Simulation summary

aqueous [Hg(NH3)3(H2O)2]²⁺, trigonal bipyramidal, singlet by B3LYP-D4/C-PCM with 12 explicit outer waters => mean bond length from Hg to ammonia 2.247 Å, mean bond length from Hg to water 2.723 Å, number of hydrogen bonds donated to the outer waters 8, number of hydrogen bonds accepted from the outer waters 2